DFT results

[r2SCAN on r2SCAN+rVV10 geometries] clean (-111) face of HfO2 in the monoclinic phase, surface Hf atom (bonded to 6 O, and to O of the adsorbate; 1.3 Å below the adsorbate-free surface's top heavy atom; one of 2 alike) beside reacted acetylacetone (enol) (split into C5H7O2 (on Hf) and H (on O)), areal coverage of 0.76 per square nanometer (remark: other products may be lower): initial-state Bader charge of Hf (no core hole) = 2.67 e, final-state Bader charge of Hf, including the core-hole charge = 2.81 e, full span of initial-state Hf 4f7/2 XPS shifts within the set of like atoms (highest − lowest) = 0.07 eV